DFT results

[DFT-LDA] AlGd, (110) film, t ≈ 8 Å, outermost Al atoms replaced with Ga: D(E) averaged from about 0.2 eV below to about 0.2 eV above E_F = 1.456 states/eV per atom, spin polarisation in the vicinity of the Fermi level = -27.43 %, maximum local spin moment = 7.031 μ_B
[GGA-PBEsol] AuCaBa2 (P4/mmm), Zn substituting for Au (Zn_Au), 1 of 8 replaced: energy of substitution = 1.06 eV
[r²SCAN] Al2SiS (I-42d), (1 1 0) face, 3.9 Å thick: electron affinity = 3.72 eV
[GGA-PBEsol] PbCaTeS (P4/mmm): Hill shear modulus = 26.95 GPa, VRH-averaged elastic modulus E = 68.26 GPa, elastic stiffness c11 = 85.52 GPa, elastic stiffness c12 = 45.69 GPa, elastic stiffness c13 = 13.41 GPa, elastic stiffness c33 = 122.2 GPa
[HSE] TlYP2Se6 (P21), neutral Se-site vacancy (V_Se) (site 2 of 6), 40 atoms/cell: calculated max. energy gap near E_F = 2.132 eV, calculated energy separation between the highest filled and lowest empty states = 2.132 eV
[HSEsol] HfZrVS6 (Cm): magnetic moment per atom = 0.11 μ_B/atom
[GGA-PBEsol] Ga5AgCa6 (Cmmm), (0 1 0) face, 15.3 Å thick (remark: doubtful: the cells may differ in a second way, such as a distortion that only some of them made, so their differences needn't come from the stated change): surface energy σ = 0.78 J m-2
[GGA-PBEsol] SnFe5 (C2/m), (1 1 0) face, 14.2 Å thick: D(E) averaged from about 0.2 eV below to about 0.2 eV above E_F = 0.875 states/eV per atom, spin polarisation in the vicinity of the Fermi level = -29.91 %, maximum local spin moment = 2.588 μ_B